Computed values

[r2SCAN+rVV10] S5 Sn6 (C2/m): net moment = 0.00 μB/atom
[G0W0@r2SCAN] Co2 Ge2 Sr1 (I4/mmm): lifetime of electrons at 2 eV by G0W0 = 4.6 fs, inelastic mean free path of electrons at 2 eV by G0W0 = 2.6 nm, inelastic mean free path of electrons at 5 eV by G0W0 = 1.3 nm, lifetime of holes at 2 eV by G0W0 = 3.2 fs, inelastic mean free path of holes at 2 eV by G0W0 = 0.4 nm